Compound; System; Method; ⁶⁹Ga quadrupole coupling constant [MHz]; η_EFG; Spin-up minus spin-down electron count in the atom's Voronoi cell [electrons]; Integrated s spin density inside the atomic PAW sphere [electrons]; Site-projected net spin of p character (PAW sphere) [electrons]; d-orbital spin population in the atom's PAW sphere [electrons]
GaN; defect pair of a nitrogen self-interstitial and a nitrogen self-interstitial (N_i–N_i), charge +1, spin 1/2, about C1 symmetry, nucleus: Ga with 4 N at 1.93 to 1.95 Å, 2.85 Å from the atom with the most spin; HSE06; 15.7; 0.49; 0.012; 0.004; 0.009; 0.002